compound, space group, case, theory, remark, result
orthorhombic Cr2LiN3, No. 63, -, DFT (r2SCAN), -, V/N 10.0 Å^3/atom
rhombohedral GeO3Ti, No. 148, -, r2SCAN+U+rVV10, -, electric field gradient (EFG) V_zz at titanium nuclei 1.71 ×10²¹ V/m²; η of the EFG at Ti 0.00; absolute value of the nuclear quadrupole coupling constant of titanium 10.2 MHz; frequency of the uppermost Ti NQR line 2.18 MHz; electric field gradient (EFG) V_zz at germanium nuclei -13.7 ×10²¹ V/m²; η of the EFG at Ge 0.00
tetragonal LiNPPa, No. 129, -, DFT (r2SCAN), -, d_NN(Pa–N) 2.27 Å; d_NN(Li–P) 2.51 Å
monoclinic CaCl6Zr, No. 12, -, r2SCAN+rVV10, -, density of states effective mass of holes 5.9 m0; effective valence band density of states (300 K) 3.6e+20 cm^-3; energy offset between the first and second valence bands 0.03 eV
mullite-type Al2Bi2Fe2O9, -, -, r2SCAN+U shifted to the HSE06 gap, -, direct-transition absorption onset at α = 1 × 10⁴ cm⁻¹ 4.16 eV; computed energy difference ΔE (absorption onset minus band gap) 0.05 eV; direct-transition absorption onset at α = 10 × 10⁴ cm⁻¹ 4.38 eV; direct absorption coefficient at 589 nm 0.00 per μm; maximum theoretical PV efficiency for a 0.5-micrometer-thick absorber (direct absorption only) 0.0 %
orthorhombic Cu8In2Zn, No. 71, -, DFT (r2SCAN), -, d_NN(Cu–Zn) 2.49 Å; d_NN(Cu–Cu) 2.50 Å; d_NN(Cu–In) 2.67 Å
monoclinic C10H10CdCl2N2, No. 14, -, r2SCAN+rVV10, -, electric field gradient (EFG) V_zz at nitrogen nuclei -7.21 ×10²¹ V/m²; η of the EFG at N 0.25; absolute value of the nuclear quadrupole coupling constant of nitrogen 3.56 MHz; frequency of the uppermost N NQR line 2.89 MHz; electric field gradient (EFG) V_zz at cadmium nuclei -7.60 ×10²¹ V/m²; η of the EFG at Cd 0.05
monoclinic Ag2RbSc3Te6, No. 12, -, r2SCAN+rVV10, -, ΔE_hull 11 meV atom⁻¹; energy of cohesion 4.02 eV/atom; ρ 5.40 g/cm^3; DFT+SOC formation energy -1.107 eV/atom
monoclinic C11H9N5O8, No. 9, -, r2SCAN+rVV10, -, ΔE_hull 467 meV atom⁻¹; energy of cohesion 4.86 eV/atom; ρ 1.83 g/cm^3
tetragonal Au2GaTi3, No. 123, -, DFT (r2SCAN), "metallic, and in good metals electrons carry most of the heat", electronic thermal conductivity from the Wiedemann–Franz law at 300 K 26 W/m-K; B/G ratio 2.17; longitudinal sound velocity 4.72 km/s; shear-wave speed c_s 2.52 km/s; v_m 2.82 km/s; Θ_D 330 K; minimum lattice thermal conductivity κ_min 0.84 W/m-K
rhombohedral GdO12Tc3, No. 161, -, DFT (r2SCAN), -, ΔE_hull 0.0 meV atom⁻¹; energy of cohesion 5.40 eV/atom; ρ 3.09 g/cm^3
MgNiIr2B, P4/mmm, 193Ir Mössbauer spectrum, DFT (r2SCAN), -, Ir isomer shift δ (vs. Ir metal) -0.35 mm/s